First-principles data

* O_i in amorphous InGaZnO₄ with a low mass density of 5.24 g/cm³, at a site where it rests at charge 0 as a peroxide ion, with O bonded to Ga at 1.91 Å, Ga at 1.95 Å, and O bonded to In at 2.17 Å: DD-PBE0 (remark: a learned potential made the glass; not checked against measurements, and a related check on crystals missed; one site in one model) (0/-2) level's depth below the conduction band minimum 1.50 eV, (0/-2) level relative to the valence band maximum 2.34 eV
* N on O's site in amorphous Ga-Zn oxide (Ga:Zn = 1:5), at an O site originally bonded to Zn at 1.93 Å, Zn at 1.95 Å, Zn at 1.95 Å, Zn at 2.02 Å: DFT-r2SCAN (remark: a learned potential made the glass; not checked against measurements, and a related check on crystals missed; the RPA puts such levels lower in energy; one site in one model) (+1/-1) level's depth below the conduction band minimum 1.07 eV
* N_O defect in a-In-Ga-Zn-O with a cation ratio of In:Ga:Zn = 1:3:2, parent site O, CN = 3: Ga (1.85 Å), In (2.09 Å), In (2.09 Å): HISS (remark: a learned potential made the glass; not checked against measurements, and a related check on crystals missed; one site in one model) (+1/-1) level's depth below the conduction band minimum 1.03 eV, (+1/-1) level relative to the valence band maximum 2.81 eV
* N on O's site in amorphous In-Ga-Zn oxide (In:Ga:Zn = 2:1:2), at an O site originally bonded to Zn at 1.96 Å, In at 2.10 Å, In at 2.18 Å, In at 2.33 Å: DFT-r2SCAN (remark: a learned potential made the glass; not checked against measurements, and a related check on crystals missed; a single hole may be bound too weakly; one site in one model; may include the glass's own relaxation; includes a lasting rearrangement of the glass) (+1/0) level's depth below the conduction band minimum 0.04 eV, (+1/0) level relative to the valence band maximum 1.24 eV
* an O vacancy in amorphous In-Zn oxide (In:Zn = 5:1), 174-atom sample no. 5: DD-PBE0 (remark: a learned potential made the glass; not checked against measurements; corrected for the glass's own relaxation) E_CBM − ε(+2/0), each charge state in its own ground-state site -0.31 eV
* CO on N's site in free-standing monolayer h-BN: rev-vdW-DF2 (remark: the conduction band edge is a weakly bound state; such values missed their lab check) (+1/0) level's depth below the conduction band minimum 4.60 eV, (0/-1) level's depth below the conduction band minimum 2.01 eV
* defect of charge +2 consisting of holes self-trapped as a peroxide in an amorphous oxide of indium, gallium and zinc in the atomic ratio 1:4:1, average over sites at the VBM: DFT-r2SCAN (remark: a learned potential made the glass; not checked against measurements, and a related check on crystals missed) (+2/0) level's depth below the conduction band minimum 1.83 eV, (+2/0) level relative to the valence band maximum -0.06 eV
* a-In-Ga-Zn-O (In:Ga:Zn = 5:1:6) containing an O_i defect, at a site where it rests at charge 0 as a peroxide ion, with O bonded to Zn at 2.00 Å, In at 2.18 Å, and O bonded to Zn at 2.05 Å, In at 2.20 Å, In at 2.34 Å: HSE06 (relaxed in HSE06) (remark: a learned potential made the glass; not checked against measurements, and a related check on crystals missed; one site in one model; includes a lasting rearrangement of the glass) (0/-1) level's depth below the conduction band minimum 0.62 eV, (-1/-2) level's depth below the conduction band minimum 1.28 eV, (0/-2) level relative to the valence band maximum 1.33 eV, (0/-1) level relative to the valence band maximum 1.66 eV, (-1/-2) level relative to the valence band maximum 1.00 eV